According to PBEsol+SOC, a Pb-for-Mn substitution in L21 MnCo2Al (25% Pb doping) has a density of states within about 0.4 eV of the Fermi energy of 0.689 states/eV per atom, a total spin magnetic moment of the cell of 13.27 μB, a maximum local spin moment of 2.812 μB and a maximum magnitude of the site-projected orbital moment of 0.018 μB.
At the PBEsol level, a neutral La vacancy (14-fold site) in La5Ga2Sn (I4/mcm) (32-atom cell) shows a density of states within about 0.4 eV of the Fermi energy of 1.187 states/eV per atom.
At the optB86b-vdW level, NaBa3Ta2O9 (sodium barium tantalum oxide) (P-3m1) shows a density of states within about 0.4 eV of the Fermi energy of 0.664 states/eV per atom.
At the PBEsol level, a neutral Au vacancy in RhAuCu4 (F-43m) (24-atom cell) shows a density of states within about 0.4 eV of the Fermi energy of 0.502 states/eV per atom.
At the HSE06 level, neutral In on the Ru site in Y2RuIn3 intermetallic (P6_3/mmc) (36-atom supercell) shows a density of states within about 0.4 eV of the Fermi energy of 0.379 states/eV per atom.
According to vdW-DF-C09, neutral Ru on the Rh site in RuRh4 intermetallic (C2/m) (30-atom supercell) has a density of states within about 0.4 eV of the Fermi energy of 1.210 states/eV per atom.
According to HSE06, a neutral Mn vacancy in Sr2MnFeO6 (strontium manganese iron oxide) (P4/mmm) (40-atom supercell) has a density of states within about 0.4 eV of the Fermi energy of 0.097 states/eV per atom, a spin polarisation of the electronic states near the Fermi level of 30.99 %, a total spin magnetic moment of the cell of 21 μB and a maximum local spin moment of 3.531 μB.
At the PBEsol level, a neutral In vacancy in Rh7In intermetallic (Fm-3m) (32-atom supercell) shows a density of states within about 0.4 eV of the Fermi energy of 1.170 states/eV per atom.
At the HISS level, a P-for-Te substitution in Ti3S5Te (P3m1) (sublattice concentration 1/4) shows a density of states within about 0.4 eV of the Fermi energy of 0.144 states/eV per atom.
At the r2SCAN level, V8O (vanadium oxide) (P4_2/mnm) shows a density of states within about 0.4 eV of the Fermi energy of 0.877 states/eV per atom, a VRH shear modulus G of 69.68 GPa, an isotropic Young's modulus in the Voigt–Reuss–Hill (VRH) scheme of 188.2 GPa, an elastic stiffness constant C11 of 310.2 GPa, an elastic stiffness constant C12 of 169.8 GPa and an elastic stiffness constant C13 of 149.8 GPa.
At the r2SCAN+SOC level, Nb substituting for Ta in Ti3TaIn2 (P4/mmm) (1 in 4) shows a density of states within about 0.4 eV of the Fermi energy of 0.805 states/eV per atom.
According to MS-PBEl, quaternary Heusler CrFeCoGa (remark: doubtful) has a density of states within about 0.4 eV of the Fermi energy of 0.511 states/eV per atom, a spin polarisation of the electronic states near the Fermi level of 74.80 % and a maximum local spin moment of 2.377 μB.
At the PBEsol level, a neutral Ag vacancy (4-fold site) in La2Ag3Zn4In (P-4m2) (30-atom cell) shows a density of states within about 0.4 eV of the Fermi energy of 0.697 states/eV per atom.
At the PBEsol level, a Sb-for-Bi substitution in Sc4BiTe2Se (P2/m) (sublattice concentration 1/4) shows a density of states within about 0.4 eV of the Fermi energy of 0.555 states/eV per atom.
At the optB88-vdW level, neutral O in an interstitial position in Y6AsSe5 (C2/m) (36-atom supercell) shows a density of states within about 0.4 eV of the Fermi energy of 0.415 states/eV per atom.
At the HSE06 level, a Zn-for-In substitution (8-fold site) in Y3In4 intermetallic (R-3) (sublattice concentration 1/16) shows a density of states within about 0.4 eV of the Fermi energy of 0.505 states/eV per atom.
At the r2SCAN+rVV10 level, a Bi-for-Cu substitution in CuNi2TeO6 (R3) (sublattice concentration 1/4) (remark: doubtful: the cells may differ in a second way, such as a distortion that only some of them made, so their differences needn't come from the stated change) shows a density of states within about 0.4 eV of the Fermi energy of 0.113 states/eV per atom.
According to r2SCAN, TiNb2Ge6 (titanium niobium germanide) (C222) has a density of states within about 0.4 eV of the Fermi energy of 0.311 states/eV per atom.
At the BEEF-vdW level, 6H-BaRuO3 (P63/mmc) shows a density of states within about 0.4 eV of the Fermi energy of 0.681 states/eV per atom.
At the r2SCAN level, a neutral In vacancy in RuIn2 intermetallic (P4/mmm) (24-atom supercell) shows a density of states within about 0.4 eV of the Fermi energy of 0.515 states/eV per atom.
At the TPSS level, a S-for-B substitution in AlB2-type TiB2 (sublattice concentration 1/16) shows a density of states within about 0.4 eV of the Fermi energy of 0.277 states/eV per atom.
At the OFR2 level, a neutral Au-on-Pt antisite in PtAu4 (I4/m) (30-atom cell) shows a density of states within about 0.4 eV of the Fermi energy of 0.335 states/eV per atom.
According to r2SCAN, a neutral vanadium vacancy in TaNb2VN4 (tantalum niobium vanadium nitride) (P-6m2) (32-atom supercell) has a density of states within about 0.4 eV of the Fermi energy of 0.294 states/eV per atom, a spin polarisation of the electronic states near the Fermi level of 34.49 %, a total spin magnetic moment of the cell of 1.574 μB and a maximum local spin moment of 0.556 μB.
At the r2SCAN level, a neutral Al vacancy (site 4 of 5) in ZnGa3Al12 intermetallic (P4/mmm) (32-atom supercell) shows a density of states within about 0.4 eV of the Fermi energy of 0.381 states/eV per atom.
At the WC level, As substituting for Sn in SnTe3 (P4/mmm) (1 in 8) shows a density of states within about 0.4 eV of the Fermi energy of 0.462 states/eV per atom.
According to HSE06, Y4Co4InGa intermetallic (P4/m) (remark: doubtful: it relaxed to a cell whose proportions differ from the given one's by over 8%) has a density of states within about 0.4 eV of the Fermi energy of 0.363 states/eV per atom, a spin polarisation of the electronic states near the Fermi level of 12.68 %, a VRH shear modulus G of 41.85 GPa, an isotropic Young's modulus in the Voigt–Reuss–Hill (VRH) scheme of 103.0 GPa, a maximum local spin moment of 1.813 μB and a Poisson's ratio (Voigt–Reuss–Hill average) of 0.231.
According to HSE06, a neutral Si interstitial in Ba5Ga5Si (P-6m2) (33-atom cell) has a density of states within about 0.4 eV of the Fermi energy of 0.349 states/eV per atom.
According to r2SCAN, MoRh8 intermetallic (I4/mmm) has a density of states within about 0.4 eV of the Fermi energy of 0.965 states/eV per atom.
At the r2SCAN+SOC level, Ag substituting for Au in Co2AuSi4 (R-3m) (1 in 4) shows a density of states within about 0.4 eV of the Fermi energy of 0.369 states/eV per atom.
According to PBEsol, a Ba-for-Ca substitution in CaTi2O4 (calcium titanium oxide) (Cmcm) (25% Ba doping) has a density of states within about 0.4 eV of the Fermi energy of 0.418 states/eV per atom.
At the LDA level, a C-for-B substitution (site 4 of 4) in W3CrB4 (tungsten chromium boride) (P1) (sublattice concentration 1/16) shows a density of states within about 0.4 eV of the Fermi energy of 0.454 states/eV per atom.
At the HSE06 level, a Ge-for-Si substitution in CoAl6Si2 (cobalt aluminum silicide) (P-62m) (8.33% Ge doping) shows a density of states within about 0.4 eV of the Fermi energy of 0.201 states/eV per atom.